Calculated properties

Compound & Symmetry & Method & Volume [Å³ per atom] \\
\hline
Sr₂LaAgF₈ & I4/mmm & r²SCAN & 16.1 \\
Li2BaI4 & I-42d & r²SCAN & 38.8 \\